compound, space group, theory, bulk elastic modulus [GPa]
Sc2ZrO4F2, Pbca, r²SCAN+rVV10, 192